Task: estimate the HSEsol result for Al₃₂Sb₁₆P₁₅N in I4̄.
Answer: net magnetization 0.00 μB per atom

Q: What does r2SCAN+rVV10 give for Ca3Ga3NbSi2O14 in P321?
A: The net magnetization is 0.00 μB per atom.

Task: estimate the r2SCAN result for Mg₃Se₂S in Cc.
Answer: net magnetization 0.00 μB per atom

Q: What does r2SCAN+U+rVV10 give for double perovskite Ba₂NiMoO₆?
A: The net magnetization is 0.00 μB per atom.